First-principles data

PBE predicts that NbCoSn half-Heusler ((001) biaxial strain, ε∥ = +1.5%, ε⊥ = 0) has a strain energy of 8.873 meV/atom and a mean in-plane stress σ∥ (positive = tensile) of 5.282 GPa.
SevenNet-0+D3(BJ) (machine-learned potential) predicts that wurtzite zinc monosulfide (-3% uniaxial strain parallel to [11-20]) has a strain energy of 4.627 meV/atom and a uniaxial stress (tension positive) of -2.526 GPa.
PET-OMAD-S (machine-learned potential) predicts that ordered Sn0.75Ge0.25 (P-4m2, #115) (ε_biax = -1.6% in the (001) plane) has a strain energy of 2.970 meV/atom and a mean in-plane stress σ∥ (positive = tensile) of -0.925 GPa.
rev-vdW-DF2 gives WMo3S4Te4 (P3m1) (-2.25% uniaxial strain along [11-20]) a strain energy of 6.161 meV/atom and a uniaxial stress (tension positive) of -4.046 GPa.
rigid-ion Morse (force field) predicts that Li2SrSiO4 (lithium strontium orthosilicate) (P3121, #152) ([11-20], [1-100] shear strain component = +1.12%) has a strain energy of 0.201 meV/atom and a shearing stress of 0.494 GPa.
PBE+D3(BJ) gives ordered Ge2.5Si0.5N4 (R-3m, #166) ((0001) biaxial strain, ε∥ = +3%, ε⊥ = 0) (remark: doubtful: it includes the strain energy of another functional's geometry) a strain energy of 20.95 meV/atom.
PBE+D3(BJ) gives Td-tantalum iridium tetratelluride (ε_biax = -2% in the (001) plane) a strain energy of 9.678 meV/atom and a mean in-plane stress σ∥ (positive = tensile) of -3.009 GPa.
r2SCAN+rVV10 predicts that ScGeSbTe4 (R3m, #160) (ε_biax = +1% in the (0001) plane) has a strain energy of 1.414 meV/atom and a mean in-plane stress σ∥ (positive = tensile) of 0.752 GPa.
PBE+D3(BJ) gives Al3PAs2 (P3m1, #156) ((0001) biaxial strain, ε∥ = +1%, ε⊥ = 0) a strain energy of 2.580 meV/atom and a mean in-plane stress σ∥ (positive = tensile) of 1.839 GPa.
LDA gives Al2NP (R3m, #160) ((0001) biaxial strain, ε∥ = +3%, ε⊥ = 0) a strain energy of 19.54 meV/atom and a mean in-plane stress σ∥ (positive = tensile) of 6.824 GPa.
r2SCAN gives ordered Ge0.75Si1.25C (Pm, #6) (ε_biax = +1.2% in the (100) plane) (remark: doubtful) a strain energy of 2.599 meV/atom.
GFN1-xTB (tight binding) predicts that Ti2CN (P-3m1, #164) (+2.25% uniaxial strain parallel to [0001]) has a strain energy of 6.430 meV/atom and a uniaxial stress (tension positive) of 8.510 GPa.
r2SCAN+D3(BJ)-ATM gives TiSe2O6 (P21/c, #14) (ε_biax = -1.5% in the (100) plane) a strain energy of 1.620 meV/atom and a mean in-plane stress σ∥ (positive = tensile) of -1.285 GPa.
vdW-DF-cx gives ordered Hg0.5Zn0.5Se0.5Te0.5 (R3m, #160) (+2% uniaxial strain parallel to [11-20]) a strain energy of 1.436 meV/atom and a uniaxial stress (tension positive) of 0.790 GPa.
MACE-MPA-0 (machine-learned potential) predicts that RuO2 (ruthenia) (P42/mnm, #136) (ε_biax = -1.2% in the (001) plane) has a strain energy of 2.309 meV/atom and a mean in-plane stress σ∥ (positive = tensile) of -2.812 GPa.
PET-OMat-S (machine-learned potential) predicts that W2MoO9 (P-3m1) (+3% biaxial strain in the (0001) plane) has a strain energy of 22.15 meV/atom and a mean in-plane stress σ∥ (positive = tensile) of 8.165 GPa.
PET-OMat-S (machine-learned potential) gives NbN (niobium(III) nitride) (I41md, #109) (ε_biax = -2% in the (100) plane) a strain energy of 19.84 meV/atom and a mean in-plane stress σ∥ (positive = tensile) of -14.78 GPa.
MACE-MPA-0 (machine-learned potential) predicts that BiIn3O6 (R3, #146) (ε_biax = +1.2% in the (11-20) plane) has a strain energy of 2.189 meV/atom and a mean in-plane stress σ∥ (positive = tensile) of 2.058 GPa.
Stillinger-Weber (force field) predicts that ordered ZnS0.1Se0.8Te0.1 (Cm, #8) (ε_biax = -2% in the (001) plane) has a strain energy of 7.218 meV/atom and a mean in-plane stress σ∥ (positive = tensile) of -2.561 GPa.
RPBE+D3 gives a sheet of ZnSnBr6 (+1% biaxial strain in its plane) a strain energy of 0.811 meV/atom and a mean normal membrane stress (tension positive) of 0.314 N/m.
rigid-ion Morse (force field) predicts that tetragonal barium metatitanate (P4mm, #99) (ε_biax = +1% in the (110) plane) (remark: doubtful) has a strain energy of 2.715 meV/atom and a mean in-plane stress σ∥ (positive = tensile) of 3.342 GPa.
rigid-ion Morse (force field) predicts that ordered Mg0.25Zn0.75O (Pm, #6) (ε_biax = +1.5% in the (010) plane) has a strain energy of 3.590 meV/atom and a mean in-plane stress σ∥ (positive = tensile) of 3.288 GPa.
PBE predicts that AlBN2 (Cm, #8) (ε_biax = -0.5% in the (001) plane) has a strain energy of 0.792 meV/atom and a mean in-plane stress σ∥ (positive = tensile) of -2.670 GPa.
MACE-MPA-0 (machine-learned potential) gives Ag2H2OSe (Pm, #6) ([010], [100] shear strain component = +3%) a strain energy of 0.252 meV/atom and a shearing stress of 0.157 GPa.